orthorhombic Au2Al(010) (space group Cmc21, orthorhombic), 13.3-Å-thick slab; BEEF-vdW (remark: doubtful: it includes the strain energy of another functional's geometry); surface formation energy 1.04 J/m^2
tetragonal BaPd2Ag4(100) (space group I4/mmm, tetragonal), 3.5-Å-thick slab; SevenNet-l3i5 (machine-learned potential); surface formation energy 0.89 J/m^2
cubic ZrCd3(111) (space group Pm-3m, cubic), 15.0-Å-thick slab; DFT (LDA) (remark: doubtful: it includes the strain energy of another functional's geometry); surface formation energy 1.29 J/m^2
monoclinic Fe7Ni3(100) (space group C2/m, monoclinic), 18.8-Å-thick slab; DFT-PBEsol; surface formation energy 2.75 J/m^2
tetragonal Nb2WSi2(100) (space group P4/mbm, tetragonal), 6.6-Å-thick slab; DFT-r2SCAN; surface formation energy 2.51 J/m^2
Sc2Cu2Bi (space group P4/mbm), (101) surface, 8.4 Å film; DFT (LDA) (remark: doubtful: it includes the strain energy of another functional's geometry); surface formation energy 1.54 J/m^2
cubic Ta(311) (space group Im-3m, cubic), 6.4-Å-thick slab; DFT-HSE06 (remark: doubtful: it includes the strain energy of another functional's geometry); surface formation energy 2.98 J/m^2 [expt.: Ta (bcc, Im-3m): mean surface energy = 2.9 J/m² (value for 0 K)]
triclinic PdGaF6(010) (space group P-1, triclinic), 3.7-Å-thick slab; PET-MAD-S 1.6 (machine-learned potential); surface formation energy 0.54 J/m^2
orthorhombic VCr5(010) (space group Cmmm, orthorhombic), 18.0-Å-thick slab; MACE-MPA-0 (machine-learned potential); surface formation energy 3.18 J/m^2
TaAlN2 (space group P3m1), (11-20) surface, 4.7 Å film; DFT-PBEsol; surface formation energy 1.65 J/m^2
tetragonal Hf3Fe2In(110) (space group P4/mmm, tetragonal), 12.9-Å-thick slab; DFT-PBEsol; surface formation energy 1.89 J/m^2
cubic HfIr2Zn(110) (space group Fm-3m, cubic), 6.6-Å-thick slab; PET-OMat-S (machine-learned potential); surface formation energy 1.89 J/m^2
monoclinic InGaS2(100) (space group C2/c, monoclinic), 11.7-Å-thick slab; DFT (LDA) (remark: doubtful: it includes the strain energy of another functional's geometry); surface formation energy 0.16 J/m^2
Zr4CoGa (space group P4/mcc), (110) surface, 9.2 Å film; PET-OMat-S (machine-learned potential); surface formation energy 1.52 J/m^2
orthorhombic CdZnO2(010) (space group Cmc21, orthorhombic), 19.0-Å-thick slab; PET-OMat-S (machine-learned potential); surface formation energy 0.91 J/m^2
orthorhombic InGaN2(010) (space group Pmc21, orthorhombic), 11.6-Å-thick slab; r²SCAN+SOC (remark: doubtful: it includes the strain energy of another functional's geometry); surface formation energy 1.59 J/m^2